| Compound | Symmetry | Case | Functional | Typical S–S NN distance [angstrom] | Typical separation of S from its nearest W neighbour [angstrom] | Typical W–W NN distance [angstrom] |
|---|---|---|---|---|---|---|
| W | Im-3m | randomly placed S atoms on W sites, 3.0 per 100 lattice sites | DFT (PBEsol) | 5.24 | 2.49 | 2.70 |